DFT results

PBE0-D3(BJ)//ωB97X-D3(BJ) predicts that the gas-phase electron-impact dissociative ionization e + ReO2(NH2) → ReO2⁺ + NH2 + 2e (remark: not checked against measurements; a ground state's spin is unsure) has a thermochemical threshold E_th(0 K) of 13.86 eV.

PBE0-D3(BJ)//ωB97X-D3(BJ) gives the gas-phase dissociative electron attachment e⁻ + InMeF(dmp) → InMeF + dmp⁻ (dmp: 3-dimethylaminopropyl) (remark: not checked against measurements) a thermochemical threshold E_th(0 K) of 3.29 eV.

B2GP-PLYP-D3(BJ)//ωB97X-D3(BJ) predicts that the gas-phase dissociative electron attachment e⁻ + CF2ClCF2Cl → CF2Cl⁻ + CF2Cl (parent molecule: 1,2-dichlorotetrafluoroethane) (remark: not checked against measurements) has a thermochemical threshold E_th(0 K) of 1.71 eV.

CCSD(T)//ωB97X-D3(BJ) predicts that the gas-phase ion-pair formation e⁻ + AuF → Au⁺ + F⁻ + e⁻ (remark: not checked against measurements) has a thermochemical threshold E_th(0 K) of 8.81 eV.